Calculations on SrTeF6 (P212121) with r²SCAN yield a cell volume per atom of 16.1 Å3/atom. With r²SCAN, we obtain for Y₂ZnRuO₆ (Pmmm, orthorhombic) a cell volume per atom of 12.0 Å3/atom.